WGaAl<sub>2</sub> [I4/mmm, tetragonal] / DFT-r2SCAN / computed energy band gap 0.00 eV
Al4P3Sb [R3m], -1.2% uniaxial strain along [0001] / SOGGA / average volume per atom 22.1 Å3/atom
ScRh<sub>2</sub>Si<sub>2</sub> [I4/mmm, tetragonal], on the lattice of ScCu2Si2 / vdW-DF2 / electronic DOS in a window of about ±0.2 eV centered on the Fermi energy 0.466 states/eV per atom
Cd3STe2 [Imm2], -3% biaxial strain in the (001) plane / AM05 / computed energy band gap 0.58 eV
SnO2 [P6322] / MACE-MPA-0+D3(BJ) (machine-learned potential) / highest Γ-point phonon frequency of the simulation cell 825.2 cm^-1
ScRh<sub>2</sub>NiB [P4/mmm, tetragonal], +3% biaxial strain in the (110) plane / MACE-MPA-0 (machine-learned potential) (remark: without LO-TO splitting) / top zone-centre optical mode 526 cm^-1
Ta<sub>2</sub>NbC<sub>2</sub>Si [I4mm, tetragonal] / DFT-HSE06 / electronic DOS in a window of about ±0.2 eV centered on the Fermi energy 0.164 states/eV per atom
ordered HfSn<sub>0.5</sub>Ge<sub>0.5</sub>O<sub>4</sub> [Cmmm, orthorhombic] / DFT-PBEsol / average volume per atom 11.6 Å3/atom
Li<sub>2</sub>MgI<sub>4</sub> [Cmmm, orthorhombic] / r²SCAN+D3(BJ) (remark: without LO-TO splitting) / top zone-centre optical mode 300 cm^-1
ordered KLiSe<sub>0.5</sub>Te<sub>0.5</sub> [P4mm, tetragonal], +2.4% uniaxial strain along [110] / PET-OMat-S (machine-learned potential) (remark: without LO-TO splitting) / top zone-centre optical mode 331 cm^-1
BaCdLa<sub>2</sub>O<sub>5</sub> [Immm, orthorhombic] / MACE-MPA-0 (machine-learned potential) / heat of formation -2.77 eV atom⁻¹
Fe3CoMn2 [P4/mmm], at 2.5 GPa / DFT-PBEsol (remark: doubtful) / cell parameter a 2.430 Å / unit-cell parameter c 10.39 Å / density ρ 9.103 g/cm³ / mean nearest-neighbor separation 2.429 Å / minimum distance from Fe to its nearest neighbors 2.427 Å / d<sub>max</sub> from Fe to its first coordination shell 2.451 Å
BaAuGe<sub>3</sub> [I4mm, tetragonal] / HSE12 (remark: without LO-TO splitting) / top zone-centre optical mode 210 cm^-1
PbSi<sub>5</sub>C<sub>4</sub>Ge<sub>2</sub> [P3m1, trigonal] / DFT-r2SCAN / average volume per atom 14.8 Å3/atom
TcPd2PtO6 [Cmmm] / PET-OMat-S (machine-learned potential) (remark: without LO-TO splitting) / top zone-centre optical mode 608 cm^-1
NaCl-type CdS, -0.5% biaxial strain in the (110) plane / DFT-r2SCAN / softest optical mode frequency at q = 0 (negative if unstable) 138.1 cm^-1